[HSE06] Cd2SSe (P3m1): calculated Eg^dir = 1.774 eV
[HSE06@PBE] In3Ga3WO12 (R3), -1% biaxial strain in the (0001) plane: calculated Eg^dir = 3.652 eV
[rSCAN] ScInAlN₃ (#107), ε_[110] = +2%, uniaxial: calculated Eg^dir = 1.389 eV
[LAK] ScInN₂ (#123): calculated Eg^dir = 1.551 eV